First-principles data

Q: What does ωB97X-D3(BJ) give for the product complex of the gas-phase reaction SiCl3(CH2CH2CH3) + Si(NH2)(OSiH3)3 → SiCl2(NH2)(CH2CH2CH3) + SiCl(OSiH3)3 (singlet; second reactant: a molecular model of an amino group on oxide; surface modeled: silicon oxynitride)?
A: The Si-Cl distance (bond that the reaction forms) is 2.05 Å and the Si-Cl Mayer bond order (bond that the reaction forms) is 1.12.

Task: estimate the ωB97X-D3(BJ) result for gaseous SiCl(NCO)⁺ (doublet, cation of: chloro(isocyanato)silicon).
Answer: Si-Cl distance 1.963 Å, Si-N distance 1.630 Å and Cl-Si-N angle 119 degrees

Q: What does ωB97X-D3(BJ) give for the transition state for gas-phase oxidative addition of SiH2Cl2 to PtCl2(CO) to give Pt(SiH2Cl)Cl3(CO) (singlet pathway)?
A: The Si-Cl distance (breaking bond) is 2.22 Å, the Si-Cl Mayer bond order (breaking bond) is 0.82, the Pt-Si distance (forming bond) is 2.69 Å, the Pt-Si Mayer bond order (forming bond) is 0.30, the Pt-Cl distance (forming bond) is 2.33 Å and the Pt-Cl Mayer bond order (forming bond) is 0.47.

Task: estimate the ωB97X-D3(BJ) result for gas-phase ligand exchange between SiH(CH3)3 and AlCl3 to form SiHCl(CH3)2 and Al(CH3)Cl2.
Answer: Si-Cl distance (new bond in the first product) 2.07 Å, Si-Cl Mayer bond order (new bond in the first product) 1.10, Hirshfeld charge on the Si in the first product 0.37 e, Al-C distance (new bond in the second product) 1.93 Å, Al-C Mayer bond order (new bond in the second product) 1.13 and Hirshfeld charge on the Al in the second product 0.56 e

Q: What does ωB97X-D3(BJ) give for the transition state of the gas-phase ligand exchange SiCl(CH3)3 + SiH3N(CH3)2 → Si(CH3)3(N(CH3)2) + SiH3Cl (singlet pathway)?
A: The Si-Cl distance (breaking bond) is 2.36 Å, the Si-Cl Mayer bond order (breaking bond) is 0.66, the Si-N distance (breaking bond) is 1.84 Å, the Si-N Mayer bond order (breaking bond) is 0.79, the Si-N distance (forming bond) is 2.11 Å and the Si-N Mayer bond order (forming bond) is 0.55.

Task: estimate the ωB97X-D3(BJ) result for the pre-reaction complex of the gas-phase reaction SiCl3(CH2CH2CH3) + Si(OH)(OSiH3)3 → Si(OSiH3)3(OSiCl2(CH2CH2CH3)) + HCl (singlet; second reactant: a molecular model of a lone silanol; surface modeled: silica).
Answer: Si-Cl distance (bond that the reaction breaks) 2.05 Å, Si-Cl Mayer bond order (bond that the reaction breaks) 1.16, H-O distance (bond that the reaction breaks) 0.96 Å, H-O Mayer bond order (bond that the reaction breaks) 0.92, Si-O distance (bond that the reaction forms) 3.58 Å and Si-O Mayer bond order (bond that the reaction forms) 0.03

Task: estimate the ωB97X-D3(BJ) result for the transition state of the gas-phase oxidative addition MoCp(CO)(NO) + SiH2Cl2 → Mo(SiH2Cl)CpCl(CO)(NO) (singlet pathway).
Answer: Si-Cl distance (breaking bond) 2.18 Å, Si-Cl Mayer bond order (breaking bond) 0.81, Mo-Si distance (forming bond) 2.78 Å, Mo-Si Mayer bond order (forming bond) 0.34, Mo-Cl distance (forming bond) 2.50 Å and Mo-Cl Mayer bond order (forming bond) 0.52

Task: estimate the ωB97X-D3(BJ) result for the transition state of the gas-phase ligand exchange SiCl4 + SiH2I2 → SiCl3I + SiH2ClI (singlet path).
Answer: Si-Cl distance (breaking bond) 2.58 Å, Si-Cl Mayer bond order (breaking bond) 0.46, Si-I distance (breaking bond) 2.54 Å, Si-I Mayer bond order (breaking bond) 0.82, Si-I distance (forming bond) 2.51 Å and Si-I Mayer bond order (forming bond) 0.90